Computed values

MnAl3Sb3Se (R3m) (start: HSE06) was studied in spin-polarised G₀W₀@HSE06, where its energy of the lowest unoccupied d state relative to the CBM (G0W0 on HSE06) equals 0.90 eV.
Mg6VO7 (R-3) (start: HSE06) was studied in spin-polarised G₀W₀@HSE06, where its energy of the lowest unoccupied d state relative to the CBM (G0W0 on HSE06) equals 1.98 eV.